{"formula": "the reaction Ru(PhEt)(chd)* + O* → Ru(cyclo[CH2CHCHCHCHCH])(PhEt)* + OH* on Ru(0001) precovered with 5.0 O per nm²", "case": "1.59 nm² cell, PhEt: ethylbenzene, chd: 1,3-cyclohexadiene", "xc": "rev-vdW-DF2", "remark": "this method missed its lab check on clean surfaces' barriers; the clean surface's cell may differ in width", "difference in gas-referenced transition-state energy between the covered and clean surfaces (covered − clean) [eV]": 0.68}